Simulation summary

Crystal & Symmetry & System & Method & Remark & Electronic density of states near the Fermi level (within about 0.4 eV) [states/eV per atom] \\
\hline
Mg$_2$Sn$_5$ & P4/mbm, No. 127 & - & DFT (PBEsol) & doubtful & 0.462 \\
Ir$_7$SbSi$_{10}$ & Pm, No. 6 & middle pair & SCAN+rVV10 & - & 0.194 \\
Y$_2$PdAg & Fm$\bar{3}$m, No. 225 & - & TASK & - & 0.577 \\
Au$_3$Ag$_2$In$_3$ & C2/m, No. 12 & neutral native Ag interstitial (Ag$_{\mathrm{i}}$), 24-atom cell & DFT (PBEsol) & - & 0.278 \\
Ti5In3 & Cmmm & neutral In vacancy (next to 4 In and 8 Ti), 32-atom cell & DFT (r2SCAN) & - & 1.155 \\
Ti$_4$C$_3$N & Pm$\bar{3}$m, No. 221 & - & DFT (PBEsol) & - & 0.247 \\
Ta$_2$Au & Fmmm, No. 69 & - & DFT (PBEsol) & - & 0.644 \\
dizirconium carbide & P$\bar{3}$m1, No. 164 & neutral C-site vacancy (V$_{\mathrm{C}}$), 27-atom cell & DFT (r2SCAN) & - & 0.794 \\
Hf$_4$CN$_3$ & C2/m, No. 12 & neutral C-site vacancy (V$_{\mathrm{C}}$), 48-atom cell & hybrid DFT (HSE06) & - & 0.239 \\
ScPd$_5$Te & P4/mmm, No. 123 & neutral Sc-site vacancy (V$_{\mathrm{Sc}}$), 28-atom cell & DFT (PBEsol) & - & 0.349 \\
Mg$_5$RhAg & P4/mmm, No. 123 & neutral native Ag interstitial (Ag$_{\mathrm{i}}$), 28-atom cell & hybrid DFT (HSE06) & - & 0.348 \\
MgTi4InC2 & P-6m2 & Au substituting for Mg, 1 in 4 & DFT (PBEsol) & - & 0.597 \\